First-principles data

[HSE06] calcium carbide-III (C2/m): calculated smallest valence-to-conduction band separation at the same k-point = 4.11 eV
[r²SCAN+rVV10] GeSbTe3 (R3m), (0001) facet: surface energy = 0.2 J/m²
[HSE06] NaGe3P3 (Pmc21): a-axis lattice thermal conductivity at 300 K (BTE, HSE06) = 8.77 W/(m K), bb component of the lattice thermal conductivity tensor at 300 K (BTE with HSE06 force constants) = 0.69 W/(m K), BTE-predicted c-direction phonon thermal conductivity κ_ph at 300 K in HSE06 = 1.89 W/(m K), phonon mean free path at which the normalized cumulative κ_L reaches 0.5 (BTE with HSE06, T = 300 K) = 25.3 nm, directionally averaged lattice thermal conductivity κ_L of the isotopically pure crystal at 300 K from the HSE06 phonon BTE = 3.88 W/(m K), four-phonon scattering fraction for heat-carrying phonons at 300 K (BTE, HSE06) = 14.5 %
[HSE06] CdZn2Te3 (Cc): calculated bandgap = 1.9 eV
[r²SCAN] Nb5Rh (C2/m): crystallographic density D_x = 9.13 g/cc, energy relative to competing phases = 57 meV per atom, crystal binding energy relative to isolated atoms = 6.43 eV/atom, Fermi-level density of states = 0.68 per eV per atom
[AMSET without the carriers' screening of phonons (r²SCAN's bands fitted to HSE06's, with spin-orbit coupling)] GaS2 (P-1): Seebeck coefficient calculated with AMSET at 900 K and an electron concentration of 10¹⁹ cm⁻³ = -496 uV/K, polar optical phonon scattering rate of electrons in the pure crystal at 900 K = 323.1 per ps, relative contribution of polar optical phonons to electron scattering in the pure crystal at 900 K = 66 %, σ (AMSET, n_e = 10¹⁹ cm⁻³, T = 900 K) = 9 S/cm
[r²SCAN] Ca5Sb2Te2 (C2/m): cell volume per atom = 37 Å^3/atom
[r²SCAN] Co5Ni3Al18 (Cm): ratio of the second-largest to the largest principal plasma energy = 0.76, solar-weighted absorptance of a planar surface = 50 %, T_vis (daylight, 10 nm thick film) = 22 %, localised surface plasmon Q factor (−ε_1/ε_2) for 633 nm light = 0.00, 633 nm reflectivity = 49 %, reflectance difference between polarizations at 633 nm = 2 points
[a fit to the RPA's screening (on r²SCAN's bands)] wolframite indium tantalate (P2/c): inverse screening length = 1.43 Å⁻¹
[r²SCAN] Sc5CO5 (C2/m), (010) surface: surface energy = 1.1 J/m²
[r²SCAN, an upper bound] MgZn4S5 (P3m1): stabilisation energy of the polar phase relative to the non-polar reference = 154.1 meV per atom, polarization switching barrier = 154.1 meV per atom
[HSE06] GeVO4 (I41md): calculated smallest valence-to-conduction band separation at the same k-point = 2.92 eV, calculated electronic band gap E_g with SOC included = 2.87 eV
[r²SCAN] spinel Y2CdTe4 (Fd-3m): bulk elastic modulus = 44 GPa
[r²SCAN+rVV10] Li3YIn4 (R-3m): bulk elastic modulus = 43 GPa
[HSE06] AgCuZnGeTe4 (I-4): HSE06 conduction-band complexity factor = 1, HSE06 electron effective mass along the lightest direction = 0.17 m0, HSE06 conduction-band effective mass in the heavy-mass direction = 0.19 m0, smallest HSE06 direct gap between the first and second conduction bands near the band edge = 1.54 eV, assured electron complexity factor (HSE06) = 0.7, assured DOS mass m_d* for electrons from HSE06 = 0.05 m0
[r²SCAN, quasi-harmonic to first order] B20 cobalt monosilicide (P213): α_V/3 at 300 K (r2SCAN) = 8.7 ppm/°C, mean α_L (r²SCAN, 300–1000 K) = 9.81 ppm/°C, average Grüneisen parameter at 300 K (r2SCAN) = 1.86, isochoric temperature derivative of pressure at 300 K from r2SCAN = 6.20 MPa/K [measured: linear thermal expansion coefficient = 11.1 10⁻⁶/K (293 to 1073 K)]